compound & symmetry & system & theory & remark & substitution energy [eV] \\
\hline
B2 AlSc & - & tantalum-on-scandium substitution, 1 of 16 replaced & SCAN & doubtful: it includes the strain energy of another functional's geometry & 1.6 \\
orthorhombic ordered WGe$_{0.75}$Si$_{1.25}$ & Amm2 & arsenic-on-germanium substitution (site 2 of 3), 1 of 6 replaced & GGA-PBEsol & - & 0.4 \\
InGaTe2 & R-3m & Cd substituting for In, 1 in 13 & PET-MAD-S 1.6 (machine-learned potential) & - & -0.1 \\
orthorhombic AlO$_{4}$V$_{2}$ & Imma & titanium-on-vanadium substitution (6-fold site), 1 of 8 replaced & AM05 & doubtful: it includes the strain energy of another functional's geometry & -1.4 \\
rhombohedral lithium hydride & R-3m & zinc-on-lithium substitution, 1-in-16 doping, with -2.4% equibiaxial strain parallel to (111) & PET-OMat-S (machine-learned potential) & - & 2.4 \\
tetragonal InN$_{4}$Y$_{3}$ & I4/mmm & lead-on-indium substitution, 1 of 4 replaced & GGA-PBEsol & - & 1.3 \\
monoclinic ordered Si$_{2.5}$Ge$_{1.5}$C & Cm & gallium-on-silicon substitution (site 3 of 5), 1 of 15 replaced & GGA-PBE & - & 0.1 \\
trigonal CdSeSn$_{2}$Te$_{2}$ & P3m1 & chlorine-on-selenium substitution, 1 of 4 replaced & PET-MAD-S 1.6 (machine-learned potential) & - & -0.5 \\
GaIn2P2As & P3m1 & Pb substituting for Ga, 1 in 4 & GGA-PBE & doubtful: it includes the strain energy of another functional's geometry & 1.4 \\
rock-salt TiN & Fm-3m & C substituting for N, 1 in 16 & SevenNet-l3i5 (machine-learned potential) & - & 1.7 \\
ordered In$_{0.5}$Ga$_{0.5}$Se & - & lead-on-gallium substitution in a sheet, 1 of 9 replaced & GGA-PBEsol & - & 1.3 \\
cubic calcium hydride fluoride & F-43m & barium-on-calcium substitution, 1 of 8 replaced & SevenNet-l3i5+D3(BJ) (machine-learned potential) & - & 0.6 \\
monoclinic ordered Ga$_{0.375}$Al$_{0.625}$N & Cm & germanium-on-gallium substitution (site 1 of 3), 1 of 6 replaced & PET-MAD-S 1.6 (machine-learned potential) & - & 0.7 \\
SiGe5N8 & Pm & Al substituting for Ge (site 3 of 5), 1 in 10 & GGA-PBEsol & - & -1.0 \\
hexagonal Mo$_{3}$Se$_{3}$Tl & P6$_{3}$/m & silver-on-thallium substitution, 1 of 4 replaced & DFT-LDA & doubtful: it includes the strain energy of another functional's geometry & 1.5 \\
rhombohedral LiNaNb$_{2}$O$_{6}$ & R3 & fluorine-on-oxygen substitution (4-fold site), 1 of 24 replaced & GGA-PBEsol & - & 0.0 \\